DFT results

Li4RuH6 [R-3c] by DFT-HSE06 => computed band gap 3.9 eV
MgAl2WN4 [P63/mmc], temperature: 300 by Boltzmann equation in PET-MAD, on a structure that the potential relaxed and DFT didn't => mean lattice thermal conductivity at 300 K by the Boltzmann equation in a learned potential 55.63 W/(m K), lattice thermal conductivity in its best direction at 300 K by the Boltzmann equation in a learned potential 71.16 W/(m K), lattice thermal conductivity in its worst direction at 300 K by the Boltzmann equation in a learned potential 24.57 W/(m K), ratio of the best direction's lattice thermal conductivity to the worst's at 300 K by the Boltzmann equation in a learned potential 2.90, mean lattice thermal conductivity with one isotope of each element at 300 K by the Boltzmann equation in a learned potential 59.17 W/(m K), mean width of the phonons, as a share of their frequency, at 300 K by the Boltzmann equation in a learned potential 0.66 %
RuB4 (ruthenium tetraboride) [P42/nmc] by r2SCAN with the gap of HSE06, with independent particles => highest principal refractive index at 1550 nm 3.64
Li4PdAu3 [Im-3m] by DFT-r2SCAN => ratio of the second-greatest to the greatest of the three principal plasma energies 1, share of sunlight that a flat surface absorbs 20 %, redness a* less yellowness b* -2.0
KNbWO2Cl4 [Pmm2] by a learned potential, on a structure that the potential relaxed and DFT didn't => volume by a learned potential, on a structure that it relaxed and DFT didn't 20.84 Å³ per atom, formation energy by a learned potential, on a structure that it relaxed and DFT didn't -1.737 eV per atom, energy above rivals by a learned potential, on a structure that it relaxed and DFT didn't 166 meV per atom
Ba3CaCe4As8 [R-3m], temperature: 300 by Boltzmann equation in PET-OMat, on a structure that the potential relaxed and DFT didn't => share of the lattice thermal conductivity that is tunnelling between modes at 300 K by the Boltzmann equation in a learned potential 6.76 %, share of the heat-carrying phonons' scattering that is by four-phonon collisions at 300 K by the Boltzmann equation in a learned potential 10.6 %, free path beyond which half of the heat is carried at 300 K by the Boltzmann equation in a learned potential 27.4 nm, lattice thermal conductivity along a at 300 K by the Boltzmann equation in a learned potential 3.07 W/(m K), lattice thermal conductivity along b at 300 K by the Boltzmann equation in a learned potential 3.07 W/(m K), lattice thermal conductivity along c at 300 K by the Boltzmann equation in a learned potential 4.29 W/(m K)
Li4BaSe3 [R-3m], (10-14) surface by r2SCAN+rVV10 => surface energy 0.4 J/m²
LaMoBO6 [P21] by r2SCAN, Reuss's bound at 300 K => Reuss bulk modulus at 300 K by r2SCAN 91.3 GPa